Calculated properties

TM predicts that GaAl<sub>2</sub>B<sub>2</sub>P<sub>2</sub>N<sub>3</sub> [Cm] (remark: doubtful: it includes the strain energy of another functional's geometry) has a GaAl<sub>2</sub>B<sub>2</sub>N<sub>5</sub>–GaAl<sub>2</sub>B<sub>2</sub>P<sub>5</sub> mixing energy (Imm2 endmembers as reference) of 273.8 meV per atom.